DFT results

With DFT-r2SCAN, we obtain for tetragonal GdB2C2 [P4/mbm] an average imaginary part of the interband relative permittivity (800–2500 nm) of 11.

Calculations on tetragonal TaNb14Ge [P4/mmm] with DFT-r2SCAN yield a ρλ figure of merit along the worst transport axis of 7.43 ×10⁻¹⁶ Ω m².